Calculated properties

Zn_Ni at the Σ3 (112)[1-10] STGB in CsCl-type NiAl, 1 solute atom per 0.80 nm² by RPBE (remark: not checked against measurements) -> segregation energy from a substitutional site in bulk NiAl (negative if bound) (most stable site) -0.32 eV
NiAl(110)/SiO2(0001) coincidence interface (α-quartz, O-terminated), Mn on Ni site, solute coverage 1 atom per 1.74 nm², 15:8 coincidence cell, 30° rotation, SiO2 strained 2.9% and 0.8% by r2SCAN (remark: not checked against measurements; an idealized interface, with no sites tried inside the SiO2; the partner has distorted) -> segregation energy from a substitutional site in bulk NiAl (negative if bound) (most stable site) -1.55 eV